Calculated properties

With DFT-r2SCAN, we obtain for RbAlBP2O8(OH) in P21/c, monoclinic a mean electron effective mass of 0.61 electron masses.